First-principles data

Compound & Space group & Functional & net spin moment [Bohr magnetons per atom] \\
\hline
Ti6IrSn & Pm-3 & r²SCAN & 0.00 \\
AmFe2LaO6 & Pmn21, No. 31 & r2SCAN+U & 0.60 \\
GdSO4F & Pnma, No. 62 & r²SCAN & 0.00 \\
FeMoTa2 & P4/mmm, No. 123 & r²SCAN & 0.00 \\
Y4TeS2 & R-3m, No. 166 & r2SCAN+rVV10 & 0.03 \\
TlS2O6F2 & P-3, No. 147 & r2SCAN+rVV10 & 0.00 \\
VRh3S4 & P-43m, No. 215 & r²SCAN & 0.00 \\
BaV2O14H2Se4 & P21/c, No. 14 & r2SCAN+U & 0.09 \\
Ir3Fe2Cr & Cmmm, No. 65 & r²SCAN & 0.00 \\
Ti3CrPt12 & P4/mmm & r²SCAN & 0.22 \\
Sc3Co8Cu & R3m & r²SCAN & 0.87 \\
Pa2Cs3O5F2 & I4/mmm, No. 139 & r²SCAN & 0.00 \\
CH4O7P2Pu & P-1, No. 2 & r2SCAN+rVV10 & 0.27 \\
Co2Ni5Ir & Immm & r²SCAN & 1.01 \\
Fe3CrTa2 & R-3m, No. 166 & r²SCAN & 0.00 \\
Co2UGe2 & I4/mmm, No. 139 & r²SCAN & 0.06 \\
RhMnLi4O6 & C2, No. 5 & r2SCAN+U & 0.00 \\
Tl3Cr2HfSe6 & C2/m & r²SCAN & 0.58 \\
V3O7 & P1, No. 1 & r2SCAN+U+rVV10 & 0.03 \\
GaZnCo & Pmmm, No. 47 & r²SCAN & 0.00 \\
AlCrTa & Amm2, No. 38 & r²SCAN & 0.00 \\
Cu3Co9O16 & R3m & r2SCAN+U & 0.21 \\
CsAuPaS3 & Cmcm & r2SCAN+rVV10 & 0.00 \\
Ni14MnMo & P4/mmm, No. 123 & r²SCAN & 0.72 \\